Computed values

3C-SiC (F-43m), Mg atom occupying a C lattice site (Mg_C), off-site Mg (Mg_i-vacancy-like), q = +1, total spin moment 1 μB / r2SCAN + T-matrix (remark: not checked against measurements; the defect's scattering is probably a little low; a charged defect's resonance can depend on the cell's size; leaves out scattering by the defect's spin or reorientation; rough, as its electronic state depends on the k-points) / lowest phonon scattering resonance frequency (sharp or broad) from phase-shift analysis: 3.2 THz
ZnInGaO4 (R3m), gallium monovacancy (V_Ga), ordered structure, -3 charge state / HSE06 (partly with r2SCAN force constants) + T-matrix (remark: not checked against measurements; the defect's scattering is probably a little low; a charged defect's resonance can depend on the cell's size; the real, disordered material conducts heat much less well; a lower structure may have been missed; this charge state may not be the stable one) / lowest phonon scattering resonance frequency (sharp or broad) from phase-shift analysis: 2.3 THz
c-BN, In atom occupying a B lattice site (In_B), charge-neutral / r2SCAN + T-matrix (remark: not checked against measurements) / lowest phonon scattering resonance frequency (sharp or broad) from phase-shift analysis: 5.3 THz
beta-Ga2O3 (C2/m), P on Ga's site, tetrahedral Ga site, charge +2 / r2SCAN + T-matrix (remark: not checked against measurements; the defect's scattering is probably a little low; a charged defect's resonance can depend on the cell's size) / lowest phonon scattering resonance frequency (sharp or broad) from phase-shift analysis: 3.7 THz
cubic diamond (C), Mg at an interstitial site (Mg_i), defect charge of +2 / r2SCAN + T-matrix (remark: not checked against measurements) / lowest phonon scattering resonance frequency (sharp or broad) from phase-shift analysis: 11 THz
monoclinic HfO2 (P21/c), C on O's site, threefold O site, charge -2 / r2SCAN + T-matrix (remark: not checked against measurements; the defect's scattering is probably a little low; a charged defect's resonance can depend on the cell's size; the host's anharmonic force constants fit less well than usual) / lowest phonon scattering resonance frequency (sharp or broad) from phase-shift analysis: 8.1 THz